DFT results

Task: estimate the r2SCAN on HSE06 geometries result for Be on Ga's site in wurtzite GaN [P63mc] (charge 0, spin 1/2, about C3v symmetry, nucleus: N with 4 Ga at 1.95 Å, 2.99 Å from the atom with the most spin, mean of 3 alike) (remark: in a test radical the isotropic part was over 25% off the all-electron value).
Answer: isotropic ¹⁴N hyperfine coupling a 4.87 MHz and axial ¹⁴N hyperfine coupling b (A∥ = a + 2b) 2.84 MHz

Task: estimate the PBEsol on HSE06 geometries result for the Ca-C pair (Ca_Al–C_N) in w-AlN (charge -1, spin 1/2, about C3v symmetry, nucleus: N with 4 Al at 1.87 to 1.90 Å, 2.86 Å from the atom with the most spin, mean of 3 alike).
Answer: isotropic ¹⁴N hyperfine coupling a 7.33 MHz, axial ¹⁴N hyperfine coupling b (A∥ = a + 2b) 2.64 MHz, quadrupole coupling eQVzz/h of ¹⁴N 0.17 MHz and net spin on the atom (in its Voronoi cell) 0.051 electrons

Q: What does r2SCAN on HSE06 geometries give for the Y-N pair (Y_Zr–N_O) in zircon-type ZrSiO4 (charge 0, spin 1, about Cs symmetry, nucleus: N with 1 Si at 1.78 Å, 1 Zr at 2.26 Å and 1 Y at 2.69 Å, part of the defect and with the most spin) (remark: in a test radical the isotropic part was over 25% off the all-electron value)?
A: The isotropic ¹⁴N hyperfine coupling a is 43.8 MHz and the axial ¹⁴N hyperfine coupling b (A∥ = a + 2b) is -20.4 MHz.

Task: estimate the r2SCAN on HSE06 geometries result for the C-Be pair (C_N–Be_B) in hexagonal BN (at the measured lattice, charge +1, spin 1/2, about Cs symmetry, nucleus: N with 3 B at 1.44 to 1.45 Å, 2.48 Å from the atom with the most spin, mean of 2 alike) (remark: in a test radical the isotropic part was over 25% off the all-electron value).
Answer: isotropic ¹⁴N hyperfine coupling a 4.06 MHz and axial ¹⁴N hyperfine coupling b (A∥ = a + 2b) 1.63 MHz

Q: What does r2SCAN on HSE06 geometries give for the P-Al pair (P_Si–Al_Si) in Si2N2O [Cmc2_1, No. 36] (charge -1, spin 1/2, about C1 symmetry, nucleus: N with 2 Si at 1.69 to 1.70 Å and 1 P at 1.89 Å, 1.89 Å from the atom with the most spin) (remark: this charge is never the stable one; in a test radical the isotropic part was over 25% off the all-electron value)?
A: The isotropic ¹⁴N hyperfine coupling a is 98.9 MHz and the axial ¹⁴N hyperfine coupling b (A∥ = a + 2b) is 10.2 MHz.

Task: estimate the HSE06 hybrid DFT result for the N-N pair (N_O–N_O) in m-ZrO2 (charge +2, spin 1, on the O site with 3 Zr at a mean 2.09 Å and the O site with 3 Zr at a mean 2.09 Å, about C1 symmetry, nucleus: N with 1 N at 1.26 Å and 2 Zr at 2.23 to 2.28 Å, part of the defect and with the most spin) (remark: the ground state is unsure).
Answer: isotropic ¹⁴N hyperfine coupling a 12.7 MHz, axial ¹⁴N hyperfine coupling b (A∥ = a + 2b) -11.2 MHz, net spin on the atom (in its Voronoi cell) 0.842 electrons, net s spin on the atom (in its PAW sphere) 0.019 electrons and net p spin on the atom (in its PAW sphere) 0.533 electrons